Simulation summary

Task: estimate the r2SCAN on r2SCAN+rVV10 geometries result for a Ga atom (bonded to O and 2 C) of gaseous isopropoxodimethylgallium (GaMe2(OiPr)) (isolated molecule).
Answer: ground-state QTAIM charge of Ga 1.39 e and final-state partial charge on Ga from Bader analysis, including the charge of the core hole 1.67 e

Q: What does r2SCAN on r2SCAN+rVV10 geometries give for a Ga atom (in C2H6Ga; bonded to 2 C, and to 2 O of the surface) of the adsorbed product of the step O-H* + GaMe3 → O-GaMe2* + CH4 on hydroxylated β-Ga2O3(010), with 5.8 terminal OH and 5.8 bridging OH per nm² (coverage 0.73 per nm²) (remark: the product may have lower forms)?
A: The ground-state QTAIM charge of Ga is 1.50 e, the final-state partial charge on Ga from Bader analysis, including the charge of the core hole is 1.82 e and the change in adsorbate Bader electron population from the ground state to the core-hole state (overestimates electron transfer) is 0.27.

Q: What does r²SCAN give for interstitial gallium in zinc-blende GaAs (space group F-43m) (charge +1, atom: Ga with 4 As at 2.41 to 2.55 Å and 1 Ga at 2.64 Å, bonded to the defect's own Ga)?
A: The Ga Bader charge q (ground state) is 0.62 e and the defect-induced change in the Bader charge on gallium is -0.05 e.

Q: What does r2SCAN on r2SCAN+rVV10 geometries give for a surface Ga atom (bonded to 4 N; 2.5 Å below the surface's top heavy atom; one of 6 alike) of GaN(10-10), with one F on each top Ga and one H on each top N?
A: The ground-state QTAIM charge of Ga is 1.64 e and the final-state partial charge on Ga from Bader analysis, including the charge of the core hole is 1.97 e.